DFT results

At the DFT-r2SCAN level, CaGe₂Pd₄Y (P6̄m2) shows a mean Bader basin volume (Ca) of 13.3 Å³, a mean Bader basin volume (Y) of 14.8 Å³, a mean Bader basin volume (Pd) of 21.0 Å³ and a mean Bader basin volume (Ge) of 19.2 Å³.

According to r²SCAN+rVV10, LiPaSe₄Sn (Imma) has a theoretical least direct gap with spin-orbit coupling of 0.44 eV.